Computed values

Q: What does r²SCAN+rVV10 give for ScPd2Sn2 (#59)?
A: The volume per atom is 20.0 Å³ per atom.

Q: What does r2SCAN give for the (0 1 0) surface of Ca2Cu2HfS5 (#12)?
A: The r²SCAN adsorption energy E_ads of molecularly adsorbed H2 is -0.16 eV.

Task: estimate the r2SCAN result for ZrGeSi (#63).
Answer: total magnetic moment per atom 0.00 Bohr magnetons per atom

Task: estimate the r2SCAN result for bcc tantalum.
Answer: average surface energy of the equilibrium crystal shape 2.66 J/m², relative area of the most exposed facet family in the Wulff construction 55.4 %, degree of flatness of the equilibrium particle shape 1, elongation of the equilibrium crystal habit 1, sphericity of the equilibrium crystal shape 0.97 and formation energy of a 5 nm nanoparticle 0.372 eV atom⁻¹
As measured, Ta (Im-3m) has a mean surface energy of 2.8 J/m² (bcc).

Task: estimate the r2SCAN result for the (2 2 -1) surface of CdZn2S3 (#9) (remark: may be polar).
Answer: γ_surf 0.68 J/m²

Task: estimate the r2SCAN result for Zr4PdGa (#124) (remark: the magnetic order is undecided).
Answer: largest atomic magnetic moment 0.12 Bohr magnetons, saturation magnetisation μ_0M_s 0.00 T, magnitude of the spin polarization at the Fermi level 0.00 % and energetic preference for ferromagnetism over the lowest-lying alternative ordering -4 meV per magnetic atom

Task: estimate the r²SCAN+U result for RbGdW2O8 (#15).
Answer: modulus of rigidity (G) 46 GPa and modulus of elasticity in tension 121 GPa

Task: estimate the HSE06 result for a neutral O vacancy in Na2SiO3 (Cmc21) (O-rich).
Answer: E_f 5.79 eV

Task: estimate the HSE06 result for CsGeIO6 (P312).
Answer: calculated electronic band gap 4.68 eV

Task: estimate the r²SCAN+U, scaled to measurement result for Mg(BF4)F (#15).
Answer: Mn²⁺ emission energy (r2SCAN+U) 2.11 eV

Q: What does r2SCAN give for LaNb4O6 (#123)?
A: The heat of formation is -2.64 eV atom⁻¹.

Task: estimate the r2SCAN result for NiGaGe (#216).
Answer: crystallographic density Dx 7.50 g/cm^3, decomposition energy (negative if stable) 28 meV per atom, cohesive energy per atom 4.05 eV atom⁻¹ and density of states at the Fermi energy 0.33 per eV per atom